We ran ωB97M-V/C-PCM//B3LYP-D4 on the aqueous cleavage of the Si-N bond of Si(OH)3-NH2 (a cluster model of silicon nitride) by water (helped by H2SO4) (3 further explicit waters, etchant at 1 mol/L, its parts already together, associative path) (remark: this method missed its lab check; the change with temperature is unreliable; ωB97M-V's Si-N barriers are far below those from measured etch rates) and found that its per-bond log10 TST rate (rate in s⁻¹) for 1 M preassociated etchant at T = 80 °C is 9.1 and its per-bond log10 TST rate (rate in s⁻¹) for 1 M preassociated etchant at T = 160 °C is 9.6.